* rhombohedral GeBi2Te4 (R3m): PW91 harmonic mean of the directional hole effective masses 0.212 m0
* monoclinic Sn2Ge6TeSSe6 (Cm): optB86b-vdW harmonic mean of the directional hole effective masses 0.427 m0